DFT results

DFT-r2SCAN gives the (0001) surface plane of InGeS₃ in P3̄1m an ionization potential of 6.53 eV.
r²SCAN+rVV10 predicts that the (001) surface plane of TlLaTe₄ in P4/nbm has an ionization potential of 3.93 eV.